{"compound": "PrMg2(100) covered by scandium trialuminide (100)", "method": "r2SCAN+rVV10", "interface separation energy [J/m^2]": 2.06, "shortest interatomic distance across the interface [Å]": 2.88, "Φ(ScAl3) − Φ(PrMg2) [eV]": 1.41}
{"compound": "In0.375Al0.625As0.375P0.625/AlAs0.5P0.5 on GaAs(110)", "method": "HSE06+SOC", "conduction band offset (AlAs0.5P0.5 relative to In0.375Al0.625As0.375P0.625) [eV]": -0.152, "valence band offset (In0.375Al0.625As0.375P0.625 relative to AlAs0.5P0.5) [eV]": 0.172, "computed energy gap of In0.375Al0.625As0.375P0.625 [eV]": 1.98, "computed energy gap of AlAs0.5P0.5 [eV]": 2.00}
{"compound": "perovskite calcium stannate (010) covered by niobium(110), fit 4", "method": "r2SCAN+rVV10", "shortest interatomic distance across the interface [Å]": 1.99, "interfacial dipole energy [eV]": 0.802}
{"compound": "InAlP2(001) with a dysprosium overlayer", "method": "r2SCAN with HSE06 band edges", "remark": "this method failed a lab check: a barrier's change between two contacts on one III–V crystal; this method failed a lab check: a barrier's change between two nitrides or other such compounds on Si or Ge; 4f levels left out", "n-type Schottky barrier height [eV]": 0.561, "p-type Schottky barrier height [eV]": 1.67}
{"compound": "Cu3AsS4(010) covered by β-W(111)", "method": "r2SCAN+rVV10 with HSE06 band edges", "remark": "this method failed a lab check: a barrier's change between two metals on one substrate", "n-type Schottky barrier height [eV]": 0.454, "p-type Schottky barrier height [eV]": 0.516}
{"compound": "In0.125Al0.875As0.6875P0.3125–InxAl1−xP (x = 0.125) heterointerface (substrate: GaAs(001))", "method": "HSE06+SOC", "conduction band offset (In0.125Al0.875P relative to In0.125Al0.875As0.6875P0.3125) [eV]": -0.297, "valence band offset (In0.125Al0.875As0.6875P0.3125 relative to In0.125Al0.875P) [eV]": 0.258, "computed energy gap of In0.125Al0.875As0.6875P0.3125 [eV]": 1.99, "computed energy gap of In0.125Al0.875P [eV]": 1.95}
{"compound": "strontium hafnate–barium stannate heterointerface (substrate: BaSnO3(001))", "method": "a dielectric-dependent hybrid+SOC", "remark": "this method failed a lab check: barrier for electrons", "conduction band offset (BaSnO3 relative to SrHfO3) [eV]": -3.38}
{"compound": "InGaP2(001) with an Er3Si5 overlayer", "method": "r2SCAN with HSE06 band edges", "remark": "this method failed a lab check: a barrier's change between two contacts on one III–V crystal; this method failed a lab check: a barrier's change between two nitrides or other such compounds on Si or Ge; 4f levels left out", "n-type Schottky barrier height [eV]": 0.427, "p-type Schottky barrier height [eV]": 1.31}
{"compound": "KInTe2(100) covered by titanium aluminide (101)", "method": "r2SCAN+rVV10", "remark": "this method failed a lab check: work of separation", "interface separation energy [J/m^2]": 1.25}
{"compound": "Fm-3m HoAs(100) on Fm-3m CaS(100), fit 2", "method": "r2SCAN+rVV10 with HSE06 band edges", "remark": "this method failed a lab check: a barrier's change between two metals on one substrate; 4f levels left out", "n-type Schottky barrier height [eV]": 1.60, "p-type Schottky barrier height [eV]": 1.80}
{"compound": "Bi(0001) on ZrO2(101) (tetragonal zirconia structure)", "method": "r2SCAN+rVV10", "metal–substrate distance [Å]": 2.53}
{"compound": "Ga2AsP(112) [zincblende (110)] covered by BaPd(010)", "method": "r2SCAN+rVV10", "shortest interatomic distance across the interface [Å]": 2.58, "interfacial dipole energy [eV]": -2.16}
{"compound": "barium stannate (100) covered by Te2SO7(010)", "method": "r2SCAN+rVV10", "interface separation energy [J/m^2]": 0.186, "shortest interatomic distance across the interface [Å]": 2.35, "interfacial dipole energy [eV]": -0.855}
{"compound": "tetragonal barium titanate (100) on top of tetragonal germanium dioxide (100)", "method": "r2SCAN+rVV10 with HSE06 band edges", "valence band offset (BaTiO3 relative to GeO2) [eV]": 0.844, "conduction band offset (BaTiO3 relative to GeO2) [eV]": 0.378}
{"compound": "zinc oxide (11-20) on top of gadolinium tantalate (001)", "method": "r2SCAN+rVV10 with HSE06 band edges", "remark": "4f levels left out", "valence band offset (ZnO relative to GdTaO4) [eV]": 0.404, "conduction band offset (ZnO relative to GdTaO4) [eV]": -2.68}
{"compound": "strontium pyrotantalate (010) covered by silicon(100)", "method": "r2SCAN+rVV10", "interface separation energy [J/m^2]": 0.937, "shortest interatomic distance across the interface [Å]": 1.72, "interfacial dipole energy [eV]": 1.72}
{"compound": "AlInN2(100) [wurtzite (11-20)] on top of tantalum(V) nitride (110), fit 2", "method": "r2SCAN+rVV10 with HSE06 band edges", "valence band offset (AlInN2 relative to Ta3N5) [eV]": -0.0686, "conduction band offset (AlInN2 relative to Ta3N5) [eV]": 0.211}
{"compound": "1L WSSe (S side down) on a zirconium silicon selenide electrode", "method": "r2SCAN+rVV10 with HSE06 band edges", "remark": "this method failed a lab check: a barrier's change between two contacts, against spectra", "n-type Schottky barrier height [eV]": 0.942, "p-type Schottky barrier height [eV]": 0.988}
{"compound": "Y3Rh2Si3", "space_group": "Cmcm, #63", "method": "DFT-r2SCAN", "magnetic moment [μB/atom]": 0.00}
{"compound": "gallium antimonide–HgxZn1−xTe (x = 0.0625) heterointerface (substrate: GaSb(110))", "method": "HSE06+SOC", "valence band offset (GaSb relative to Hg0.0625Zn0.9375Te) [eV]": 0.709, "computed energy gap of GaSb [eV]": 0.593, "computed energy gap of Hg0.0625Zn0.9375Te [eV]": 1.77}
{"compound": "yttrium tantalate (001) covered by rhenium(10-11)", "method": "r2SCAN+rVV10 with HSE06 band edges", "remark": "this method failed a lab check: a barrier's change between two metals on one substrate", "n-type Schottky barrier height [eV]": 1.33, "p-type Schottky barrier height [eV]": 4.30}
{"compound": "potassium arsenide (0001) on top of BaCu2O2(100)", "method": "r2SCAN+rVV10 with HSE06 band edges", "valence band offset (K3As relative to BaCu2O2) [eV]": 1.35, "conduction band offset (K3As relative to BaCu2O2) [eV]": -0.506}
{"compound": "silver gallium selenide (110) covered by SrPd5(10-10)", "method": "r2SCAN+rVV10", "remark": "this method failed a lab check: work of separation", "interface separation energy [J/m^2]": 2.25}
{"compound": "tantalum carbide (100) covered by tin(110), fit 2", "method": "r2SCAN+rVV10", "interface separation energy [J/m^2]": 1.15, "shortest interatomic distance across the interface [Å]": 2.57, "Φ(Sn) − Φ(TaC) [eV]": 0.917}